compound & space group & case & theory & specific surface energy [J m-2] \\
\hline
PtAgCu$_3$ (11-20) surface & #160 & 8.2-Å-thick slab & EAM (force field) & 1.7 \\
petříčekite (CuSe$_2$) & - & (100) slab, 5.0-Å-thick slab & DFT (LDA) & 0.6 \\
AuCuSn$_8$ (010) surface & #21 & 18.3-Å-thick slab & SevenNet-l3i5 (machine-learned potential) & 0.2 \\
HfN & P63/mmc & (10-10) surface, 10.8 Å film & PET-OMat-S (machine-learned potential) & 1.5 \\